- Mg2SiGePAs3 [P1]: HSE06 avg. distance from Ge to its 4 NNs 2.409 Å
- Zn4In4Ga3Ge [No. 1]: PBEsol avg. distance from Ge to its 4 NNs 2.660 Å
- Mg2Ga4SnGeN8 [Amm2]: HSE06 avg. distance from Ge to its 4 NNs 1.887 Å
- Si6CSn2Ge3 [No. 5]: r²SCAN avg. distance from Ge to its 4 NNs 2.424 Å, avg. distance from Sn to its 4 NNs 2.556 Å
- ordered Sn0.5Si0.3Ge0.2 [No. 8]: r²SCAN avg. distance from Ge to its 4 NNs 2.544 Å, avg. distance from Si to its 4 NNs 2.550 Å
- Si8C6SnGe [No. 6]: r²SCAN avg. distance from Ge to its 4 NNs 2.303 Å, avg. distance from Sn to its 4 NNs 2.453 Å
- Sn4GeC3 [Cm]: r²SCAN avg. distance from Ge to its 4 NNs 2.313 Å, avg. distance from C to its 4 NNs 2.108 Å
- ordered Ge0.5Si0.5O2 [No. 7]: r²SCAN avg. distance from Ge to its 4 NNs 1.743 Å
- Si5Ge2CSn2 [Cm]: r²SCAN avg. distance from Ge to its 4 NNs 2.491 Å, avg. distance from C to its 4 NNs 2.117 Å
- ordered Sn0.75Ge0.25P [No. 12]: r²SCAN+D3(BJ) avg. distance from Ge to its 4 NNs 2.445 Å, avg. distance from Sn to its 4 NNs 2.585 Å
- Sr8Si3GeO16 [No. 1]: HSE06 avg. distance from Ge to its 4 NNs 1.747 Å
- Si11Ge [No. 5]: r²SCAN avg. distance from Ge to its 4 NNs 2.413 Å, avg. distance from Si to its 4 NNs 2.381 Å
- Sn5GeSe12 [No. 5]: PBEsol avg. distance from Ge to its 4 NNs 2.381 Å, avg. distance from Sn to its 4 NNs 2.548 Å
- Lu2Ge2O7 [No. 12]: r²SCAN avg. distance from Ge to its 4 NNs 1.751 Å
- SnPbGe3Si [Cm]: r²SCAN avg. distance from Ge to its 4 NNs 2.571 Å, avg. distance from Pb to its 4 NNs 2.698 Å
- Ba2SiGeTe6 [No. 1]: PBEsol avg. distance from Ge to its 4 NNs 2.601 Å
- GeSeS [No. 7]: r²SCAN+D3(BJ) avg. distance from Ge to its 4 NNs 2.297 Å
- Sn3GeSi9C [No. 8]: r²SCAN avg. distance from Ge to its 4 NNs 2.540 Å, avg. distance from Sn to its 4 NNs 2.572 Å
- Ge2CSn3Si2 [No. 8]: r²SCAN avg. distance from Ge to its 4 NNs 2.549 Å, avg. distance from C to its 4 NNs 2.174 Å
- Pd2SiGe5P4 [P1]: r²SCAN avg. distance from Ge to its 4 NNs 2.409 Å
- La4Ir8Si3Ge5 [No. 5]: r²SCAN avg. distance from Ge to its 4 NNs 2.512 Å, avg. distance from Si to its 4 NNs 2.446 Å
- CaSnGe3O9 [No. 5]: HSE06 avg. distance from Ge to its 4 NNs 1.752 Å, avg. distance from Sn to its 4 NNs 2.040 Å
- Cu2NiGeO5 [C2/m]: r²SCAN avg. distance from Ge to its 4 NNs 1.763 Å